DFT results

Task: estimate the LDA result for K2MoCl6 in Fm-3m.
Answer: DOS within ~0.2 eV of E$_F$ 0.471 states/eV per atom, degree of spin polarisation around E$_F$ 99.35 % and highest spin magnetic moment among all atomic sites 1.530 μB

Q: What does HSE06@PBE give for KLiTaNbO$_6$ in R3, #146?
A: The theoretical lowest direct band-gap energy E$_{dir}$ is 4.509 eV.

Task: estimate the PBE result for GaAlP$_2$ in P3m1, #156 (pressure: 1.5 GPa).
Answer: unit-cell edge length a 3.860 Å, c 6.352 Å, crystallographic density D$_x$ 3.215 g/cm^3, mean nearest-neighbour distance 2.367 Å, shortest Al–neighbor distance in the first coordination shell 2.364 Å and distance from Al to its farthest first-shell neighbor 2.378 Å

Q: What does PBE give for KLaTi2O6 in I-42m (+1.6% biaxial strain in the (001) plane)?
A: The E$_{strained}$ − E$_{unstrained}$ is 5.415 meV per atom and the direction-averaged in-plane stress σ$_{ip}$ (positive for tension) is 4.625 GPa.

Q: What does PBEsol give for hexagonal zinc metatitanate?
A: The crystallographic density D$_x$ is 5.218 g/cm^3, the mean nearest-neighbour distance is 1.902 Å, the unit-cell edge length a is 5.068 Å, the c is 13.84 Å and the average of the 6 shortest interatomic distances from the Zn site is 2.120 Å.
As measured, ZnTiO3 (R-3) has a density of 5.16 g/cm³ and a = 5.08, c = 13.933 Å (ilmenite).

Task: estimate the r2SCAN result for TaNb$_5$Sb$_6$ in Cm, #8.
Answer: atomic volume 21.3 Å³/atom

Task: estimate the r2SCAN result for LaAlO$_3$ (lanthanum aluminum oxide) in P3m1, #156 (remark: doubtful: it includes the strain energy of another functional's geometry).
Answer: enthalpy of formation -2.95 eV per atom
In experiments on La2Al2O6 (R-3c), the formation enthalpy is -3588 kJ/mol (298 K).

Task: estimate the LDA result for AuO$_2$ (gold dioxide) in I4$_1$/amd, #141.
Answer: DOS within ~0.2 eV of E$_F$ 0.403 states/eV per atom and E − E(Cmcm) 29.09 meV per atom

Task: estimate the HSE06 result for ZnCdAl$_4$O$_8$ in F$\bar{4}$3m, #216.
Answer: theoretical lowest direct band-gap energy E$_{dir}$ 5.040 eV

Q: What does LDA give for Ta$_2$O$_5$ (tantalum(V) oxide) in Cmmm, #65 (-1% strain applied along the [010] axis)?
A: The theoretical bandgap energy is 1.98 eV.
In experiments on Ta2O5 (phase not stated), the band gap is 4.0 eV (n-type).

Task: estimate the LDA result for CdZnSSe in P3m1, #156.
Answer: atomic volume 22.9 Å³/atom

Task: estimate the HSE06 result for an isolated sheet of GaSe (gallium(II) selenide) (strained +1% along both in-plane axes).
Answer: EA 3.49 eV